First-principles data

## Rb2O (R-3m)
PBEsol results
density ρ: 3.284 g/cm³
mean nearest-neighbour distance: 2.732 Å
lattice parameter along the a axis: 4.187 Å
unit-cell parameter c: 37.35 Å
smallest separation between any rubidium atom and another atom: 2.727 Å
expt.: Rb2O (cubic, Fm-3m): density = 4 g/cm³ (298 K)

## trigonal In2GaN3 (P-3m1)
PBEsol results
density ρ: 8.206 g/cm³
mean nearest-neighbour distance: 2.234 Å
lattice parameter along the a axis: 3.189 Å
unit-cell parameter c: 7.842 Å
mean distance between the indium site and the 6 closest atoms: 2.302 Å

## tetragonal Fe6AlGaSi4 (I4/mmm)
r2SCAN results
density ρ: 7.122 g/cm³
mean nearest-neighbour distance: 2.362 Å
lattice parameter along the a axis: 3.895 Å
unit-cell parameter c: 16.72 Å
average bond length from Al to its 14 closest atoms: 2.595 Å
average bond length from Ga to its 14 closest atoms: 2.597 Å

## rhombohedral In4Al3P4As3 (R3m)
r2SCAN results
density ρ: 4.307 g/cm³
mean nearest-neighbour distance: 2.461 Å
lattice parameter along the a axis: 4.105 Å
unit-cell parameter c: 70.46 Å
mean distance between the arsenic site and the 4 closest atoms: 2.534 Å

## tetragonal Mg2GeSiAs4 (I-4)
r2SCAN results
density ρ: 3.880 g/cm³
mean nearest-neighbour distance: 2.433 Å
lattice parameter along the a axis: 5.939 Å
unit-cell parameter c: 10.90 Å
mean distance between the germanium site and the 4 closest atoms: 2.439 Å

## cubic Mo3Sb (Pm-3n)
r2SCAN results
density ρ: 10.32 g/cm³
mean nearest-neighbour distance: 2.620 Å
lattice parameter along the a axis: 5.090 Å
mean distance between the antimony site and the 12 closest atoms: 2.845 Å

## tetragonal NaInGeO4 (I-4)
PBEsol results
density ρ: 4.031 g/cm³
mean nearest-neighbour distance: 1.886 Å
lattice parameter along the a axis: 5.377 Å
unit-cell parameter c: 7.820 Å
mean distance between the sodium site and the 4 closest atoms: 2.331 Å

## monoclinic In3AlSb4 (Pm)
r2SCAN results
density ρ: 5.297 g/cm³
mean nearest-neighbour distance: 2.756 Å
lattice parameter along the a axis: 7.496 Å
b: 4.555 Å
unit-cell parameter c: 7.882 Å
conventional unit-cell parameter β: 90.01 degrees

## trigonal La3Mg2Ga (P-3m1)
PBEsol results
density ρ: 5.286 g/cm³
mean nearest-neighbour distance: 3.276 Å
lattice parameter along the a axis: 5.408 Å
unit-cell parameter c: 6.636 Å
mean distance between the magnesium site and the 14 closest atoms: 3.530 Å

## orthorhombic Rb2InBi (Cmcm)
r2SCAN results
density ρ: 4.896 g/cm³
mean nearest-neighbour distance: 3.469 Å
lattice parameter along the a axis: 11.36 Å
b: 9.388 Å
unit-cell parameter c: 6.292 Å
mean distance between the indium site and the 2 closest atoms: 3.146 Å

## trigonal Mg2HgZn5Se8 (P3m1)
HSE06 results
density ρ: 5.076 g/cm³
mean nearest-neighbour distance: 2.498 Å
lattice parameter along the a axis: 4.109 Å
unit-cell parameter c: 27.03 Å
mean distance between the selenium site and the 4 closest atoms: 2.524 Å

## MnNiGa (P63/mmc)
PBEsol results
density ρ: 8.371 g/cm³
mean nearest-neighbour distance: 2.412 Å
lattice parameter along the a axis: 4.066 Å
unit-cell parameter c: 5.082 Å
mean distance between the nickel site and the 11 closest atoms: 2.558 Å

## monoclinic Sr2TaNbF14 (Pm)
r2SCAN results
density ρ: 5.041 g/cm³
mean nearest-neighbour distance: 2.013 Å
lattice parameter along the a axis: 4.873 Å
b: 7.216 Å
unit-cell parameter c: 6.717 Å
conventional unit-cell parameter β: 94.32 degrees

## tetragonal Ni2CuIn (I4/mmm)
r2SCAN results
density ρ: 9.514 g/cm³
mean nearest-neighbour distance: 2.591 Å
lattice parameter along the a axis: 3.870 Å
unit-cell parameter c: 6.893 Å
mean distance between the nickel site and the 12 closest atoms: 2.640 Å

## hexagonal LaScNi4In2 (P-6m2)
r2SCAN results
density ρ: 7.594 g/cm³
mean nearest-neighbour distance: 2.621 Å
lattice parameter along the a axis: 4.383 Å
unit-cell parameter c: 8.520 Å
mean distance between the scandium site and the 14 closest atoms: 2.934 Å

## rhombohedral V2Ag2C (R-3m)
r2SCAN results
density ρ: 8.102 g/cm³
mean nearest-neighbour distance: 2.345 Å
lattice parameter along the a axis: 2.914 Å
unit-cell parameter c: 27.56 Å
mean distance between the silver site and the 12 closest atoms: 2.905 Å

## monoclinic Cd3InGa2P3Se3 (Cm)
HSE06 results
density ρ: 5.079 g/cm³
mean nearest-neighbour distance: 2.482 Å
lattice parameter along the a axis: 7.087 Å
b: 12.28 Å
unit-cell parameter c: 7.312 Å
conventional unit-cell parameter β: 108.8 degrees

## CsCl-type CoSi (Pm-3m), -0.5% uniaxial strain along [001]
PBEsol results
density ρ: 6.918 g/cm³
mean nearest-neighbour distance: 2.385 Å
shortest bond length from Si to its first coordination sphere: 2.385 Å
maximum first-shell Si–neighbour separation r_max: 2.385 Å
average transverse strain: 0.277 %
expt.: unstrained CoSi (P213): density = 6.56 g/cm³ (300 K)

## monoclinic Sr6InGa2Si3 (C2)
r2SCAN results
density ρ: 3.944 g/cm³
mean nearest-neighbour distance: 2.947 Å
lattice parameter along the a axis: 9.823 Å
b: 11.86 Å
unit-cell parameter c: 6.413 Å
conventional unit-cell parameter β: 103.1 degrees

## tetragonal SrZrO2Te (P4mm)
r2SCAN results
density ρ: 5.220 g/cm³
mean nearest-neighbour distance: 2.329 Å
lattice parameter along the a axis: 4.073 Å
unit-cell parameter c: 6.492 Å
average distance from the Te site to its first coordination shell: 2.778 Å

## trigonal CaSc2Te3 (P-3m1)
r2SCAN results
density ρ: 5.157 g/cm³
mean nearest-neighbour distance: 2.985 Å
lattice parameter along the a axis: 4.278 Å
unit-cell parameter c: 10.42 Å
mean distance between the scandium site and the 6 closest atoms: 2.966 Å

## BaBe2PAs (I4mm)
PBEsol results
density ρ: 4.749 g/cm³
mean nearest-neighbour distance: 2.465 Å
lattice parameter along the a axis: 3.776 Å
unit-cell parameter c: 12.82 Å
mean distance between the barium site and the 20 closest atoms: 3.559 Å

## monoclinic HfSeS (P2/m)
r2SCAN+D3(BJ) results
density ρ: 6.713 g/cm³
mean nearest-neighbour distance: 2.583 Å
average bond length from S to its 3 closest atoms: 2.547 Å
average bond length from Se to its 3 closest atoms: 2.661 Å

## trigonal CdMgSSe (P3m1)
r2SCAN results
density ρ: 3.988 g/cm³
mean nearest-neighbour distance: 2.536 Å
lattice parameter along the a axis: 4.187 Å
unit-cell parameter c: 20.38 Å
mean distance between the magnesium site and the 4 closest atoms: 2.543 Å